DFT results

With r²SCAN+rVV10, we obtain for Eu(OH)Cl (space group P63mc) a D_calc of 4.83 g/cm³ and an atomization energy per atom of 4.56 eV per atom. Calculations on CrRh2VO6 (space group R3) with r²SCAN+U yield a D_calc of 6.56 g/cm³ and an energy relative to competing phases of 25 meV/atom. Calculations on CrVO4 (space group P43) with r²SCAN+U yield a D_calc of 4.62 g/cm³ and an energy relative to competing phases of 43 meV/atom. With r²SCAN, we obtain for BaCrSe2 (space group Pmmn) a D_calc of 5.21 g/cm³, an energy relative to competing phases of 37 meV/atom, an atomization energy per atom of 4.16 eV per atom and a D(E_F) of 0.26 per eV per atom. Calculations on orthorhombic MnP (space group Pnma) with GGA-PBE yield a D_calc of 5.97 g/cm³, an energy relative to competing phases of -92 meV/atom, an atomization energy per atom of 4.31 eV per atom and a D(E_F) of 0.56 per eV per atom. When MnP (Pnma) is measured, the density is 5.71 g/cm³. With r²SCAN+rVV10, we obtain for AgRhP2Se6 (space group P-31c) a D_calc of 5.37 g/cm³, an energy relative to competing phases of 34 meV/atom and an atomization energy per atom of 3.49 eV per atom. Calculations on KPtAs (space group P213) with r²SCAN yield a D_calc of 6.86 g/cm³, an atomization energy per atom of 3.79 eV per atom and a D(E_F) of 0.195 per eV per atom. Calculations on NaMnFeF7 (space group Cc) with r²SCAN+U yield a D_calc of 3.16 g/cm³ and an energy relative to competing phases of 39 meV/atom.